## MnHgSe<sub>2</sub> in P6<sub>3</sub>/mmc, neutral vacant Hg site, cell size N<sub>atoms</sub> = 32
r2SCAN+rVV10 results
density of states N(E) averaged over approximately E<sub>F</sub> ± 0.4 eV: 0.242 states/eV per atom
spin polarization around the Fermi energy: 61.66 %
net spin magnetisation per cell: 24.06 μB
largest on-site spin moment: 3.362 μB

## In<sub>4</sub>Ga<sub>4</sub>Se<sub>7</sub>Te in Pm, Hg on the In site (site 1 of 4), 1 out of 8
r2SCAN+D3(BJ) results
lattice constant a: 6.838 Å
b: 3.943 Å
unit-cell edge length c: 16.38 Å
average distance from the dopant site to its 4 nearest neighbors: 2.662 Å
volume change per atom: -0.840 %